Relaxed structures from a DFT study of O2 adsorbed on bare Ge(111), with adatoms and rest atoms (2×2)

They can include metastable forms and reference structures, such as a clean host or a free molecule. Learned potentials proposed many of the starting structures, and made any amorphous part.

A slab (Ge75H12O2), relaxed in r2SCAN+rVV10 with the first 36 atoms held:
89
Lattice="13.8561 0 0 -6.928 11.9997 0 0 0 27" pbc="T T F"
H 0.021 0.011 5.003
H 6.934 0.01 5
H 3.463 1.998 5.003
H 10.391 2.024 5.003
H 0.006 4.01 5
H 6.949 4.011 5.003
H 3.463 6.024 5.003
H 10.391 5.998 5.003
H 0.021 8.011 5.003
H 6.934 8.01 5
H -3.465 10.024 5.003
H 3.463 9.998 5.003
Ge 0 0 6.544
Ge 6.928 0 6.544
Ge 3.464 2 6.544
Ge 10.392 2 6.544
Ge 0 4 6.544
Ge 6.928 4 6.544
Ge -3.464 6 6.544
Ge 3.464 6 6.544
Ge 0 8 6.544
Ge 6.928 8 6.544
Ge -3.464 10 6.544
Ge 3.464 10 6.544
Ge 4.619 0 7.36
Ge 11.547 0 7.36
Ge 1.155 2 7.36
Ge 8.083 2 7.36
Ge -2.309 4 7.36
Ge 4.619 4 7.36
Ge 1.155 6 7.36
Ge 8.083 6 7.36
Ge -2.309 8 7.36
Ge 4.619 8 7.36
Ge -5.773 10 7.36
Ge 1.155 10 7.36
Ge 4.69 0.011 9.797
Ge 11.581 0.059 9.824
Ge 8.052 1.941 9.796
Ge 1.033 2.058 9.809
Ge -2.193 3.921 9.812
Ge 4.639 4.009 9.824
Ge 1.119 5.943 9.798
Ge 8.06 6.067 9.797
Ge -2.309 8.012 9.83
Ge 4.708 8.017 9.793
Ge 8.046 9.943 9.798
Ge 1.122 10.079 9.79
Ge 2.298 0.019 10.242
Ge 9.265 3.997 10.24
Ge 2.316 8.007 10.229
Ge 9.28 0.004 10.695
Ge 5.772 2.021 10.721
Ge 2.336 3.982 10.657
Ge -1.182 6.005 10.681
Ge 5.773 6.002 10.716
Ge -4.598 8.008 10.727
Ge -1.156 9.996 10.715
Ge 5.757 10.045 10.708
Ge 12.677 1.949 10.97
Ge 2.316 0.095 12.635
Ge 9.26 4.079 12.634
Ge 2.346 8.095 12.616
Ge 2.408 4.064 13.145
Ge 9.056 0.01 13.19
Ge 5.896 1.904 13.219
Ge -1.135 6.069 13.183
Ge 5.91 6.201 13.209
Ge 9.087 8.061 13.229
Ge 5.88 9.892 13.209
Ge -1.077 10.217 13.208
Ge 0.135 0.004 13.821
Ge 3.471 1.914 13.832
Ge 10.226 2.111 13.8
Ge 7.029 4.057 13.794
Ge 10.311 5.955 13.84
Ge 3.483 6.203 13.767
Ge 0.141 8.11 13.774
Ge 3.446 9.974 13.784
Ge -3.499 10.14 13.781
Ge 0.115 4.101 13.88
Ge -1.188 2.106 13.956
Ge 6.939 0.039 14.474
Ge 6.95 8.049 14.48
Ge 2.333 8.057 15.221
Ge -4.579 11.974 15.249
Ge 9.167 4.014 15.251
O -1.112 2.83 15.734
O 0.044 3.737 15.687

A slab (Ge75H12O2), relaxed in r2SCAN+rVV10 with the first 36 atoms held:
89
Lattice="13.8561 0 0 -6.928 11.9997 0 0 0 27" pbc="T T F"
H 0.021 0.011 5.003
H 6.934 0.01 5
H 3.463 1.998 5.003
H 10.391 2.024 5.003
H 0.006 4.01 5
H 6.949 4.011 5.003
H 3.463 6.024 5.003
H 10.391 5.998 5.003
H 0.021 8.011 5.003
H 6.934 8.01 5
H -3.465 10.024 5.003
H 3.463 9.998 5.003
Ge 0 0 6.544
Ge 6.928 0 6.544
Ge 3.464 2 6.544
Ge 10.392 2 6.544
Ge 0 4 6.544
Ge 6.928 4 6.544
Ge -3.464 6 6.544
Ge 3.464 6 6.544
Ge 0 8 6.544
Ge 6.928 8 6.544
Ge -3.464 10 6.544
Ge 3.464 10 6.544
Ge 4.619 0 7.36
Ge 11.547 0 7.36
Ge 1.155 2 7.36
Ge 8.083 2 7.36
Ge -2.309 4 7.36
Ge 4.619 4 7.36
Ge 1.155 6 7.36
Ge 8.083 6 7.36
Ge -2.309 8 7.36
Ge 4.619 8 7.36
Ge -5.773 10 7.36
Ge 1.155 10 7.36
Ge 4.667 0.007 9.807
Ge 11.549 0 9.833
Ge 8.041 1.937 9.799
Ge 1.128 2.063 9.793
Ge -2.239 4.018 9.78
Ge 4.629 4.005 9.84
Ge 1.12 5.942 9.787
Ge 8.046 6.083 9.794
Ge -2.307 8.004 9.832
Ge 4.705 8.005 9.799
Ge 8.062 9.961 9.806
Ge 1.129 10.079 9.782
Ge 9.233 4.011 10.231
Ge 2.312 8.009 10.23
Ge 2.294 0.022 10.394
Ge 9.26 0.006 10.729
Ge 5.758 2.009 10.744
Ge 12.687 2.004 10.67
Ge 2.329 4.008 10.701
Ge -1.158 6.018 10.72
Ge 5.772 5.989 10.739
Ge -4.6 8.006 10.732
Ge -1.142 9.991 10.684
Ge 5.778 10.02 10.736
Ge 9.222 3.966 12.614
Ge 2.372 7.953 12.611
Ge -4.584 11.931 12.796
Ge -1.126 2.165 13.142
Ge 2.165 4.002 13.187
Ge -1.054 5.828 13.217
Ge 5.887 6.142 13.246
Ge 9.117 7.949 13.234
Ge -0.974 10.076 13.157
Ge 2.142 11.974 13.229
Ge 5.909 1.837 13.261
Ge 5.845 9.822 13.252
Ge -0.016 0.033 13.701
Ge 10.323 2.065 13.748
Ge 0.151 7.947 13.739
Ge -3.369 9.967 13.718
Ge 3.454 1.949 13.775
Ge 7.048 3.994 13.79
Ge 10.361 5.861 13.761
Ge 3.448 6.063 13.771
Ge 3.408 9.883 13.775
Ge 0.015 3.95 14.434
Ge 6.975 7.993 14.51
Ge 0.004 11.934 14.496
Ge 9.271 3.982 15.199
Ge 2.309 7.973 15.196
Ge 1.824 0.692 15.365
O -3.295 10.56 15.467
O -4.636 10.987 15.852
